| Formula | Space group | Case | Method | Remark | Result |
|---|---|---|---|---|---|
| MoRu5CoAl5 | I-4m2 | - | OFR2 | doubtful: it includes the strain energy of another functional's geometry | E_f -0.58 eV atom⁻¹ |
| CaAgBi | P63mc | at 6 GPa | DFT (LDA) | - | atomic volume 22.8 A^3/atom |